First-principles data

Formula; System; Method; Remark; Equivalent sphere diameter below which it is more stable than the α (corundum, R-3c) phase (at that phase's density) [nm]
Wulff-shaped particle of θ (C2/m) Al2O3; Δμ_H2O = -1.0 eV (vs. the gas-phase H2O molecule, 0 K), using only bulk and surface energies; r²SCAN+rVV10; "this method missed its lab check; rough under about 2 nm"; 0.97